With PBEsol, we obtain for monoclinic Al5NP3Sb in Cm a volume of 19.2 Å³ per atom.
Calculations on tetragonal SrMgAgSn2 in I-4m2 (under uniaxial strain of +1.5% in the [001] direction) with r2SCAN+D3(BJ)+SOC yield a volume of 26.1 Å³ per atom.
With CAM-B3LYP, we obtain for BaSr2CaS4 in Cmmm a volume of 28.0 Å³ per atom.
Calculations on cubic Na2LiGaF6 in Fm-3m with r2SCAN yield a volume of 11.2 Å³ per atom.
With vdW-DF2, we obtain for SrGa2 in P6/mmm a volume of 28.7 Å³ per atom.
Calculations on orthorhombic Al2PAs in Pmc21 with GFN1-xTB (tight binding) yield a volume of 21.4 Å³ per atom.
With HSE03, we obtain for tetragonal NiCu8 in I4/mmm a volume of 11.8 Å³ per atom.
With HSE06, we obtain for CoPdSn4 in P4/mmm a volume of 20.7 Å³ per atom.
Calculations on Al2Ge in P63/mmc with HSE06+D3(BJ) yield a volume of 21.4 Å³ per atom.
With PBEsol, we obtain for rhombohedral Ir2CuAl4 in R-3m a volume of 14.6 Å³ per atom.
With BEEF-vdW, we obtain for Ti4NbMo3C4 in R3m a volume of 13.0 Å³ per atom.
With HISS, we obtain for rhombohedral Ga2Al3PSb4 in R3m a volume of 26.9 Å³ per atom.
With r2SCAN-L, we obtain for TiAg3 in P63/mmc (+2% biaxial strain in the (0001) plane) (remark: doubtful) a volume of 18.1 Å³ per atom.
Calculations on cubic NiIr7 in Fm-3m with mBEEF yield a volume of 13.3 Å³ per atom.
Calculations on monoclinic BiY3Se6 in Pm with LDA yield a volume of 26.7 Å³ per atom.
Calculations on monoclinic CdSnO3 in P21/m (under uniaxial strain of -2.25% in the [010] direction) with r2SCAN+D3(BJ) yield a volume of 14.7 Å³ per atom.